bare W(110) versus amorphous Si3N4 with 4.3 NH2 and 4.3 NH per nm², initial uptake of SiH2I2 after the inhibitor aniline (100 Pa; a full layer wherever it stays), partial pressure of the precursor: 10 Pa | transition-state theory on r2SCAN+rVV10 (no better than guessing on published processes) (remark: this method missed its lab check on sticking probabilities; first steps on ideal surfaces, not a film's selectivity; one patch of a glass that a learned potential made; the slab has a lower form; this approach missed its lab check on selectivity; uptake on W(110) may be too high) | log10[uptake rate on W(110) / uptake rate on Si3N4] at 250 °C 1.6 | log10[uptake rate on W(110) / uptake rate on Si3N4] at 400 °C 2.5 | log10[uptake rate on W(110) / uptake rate on Si3N4] at 550 °C 3.1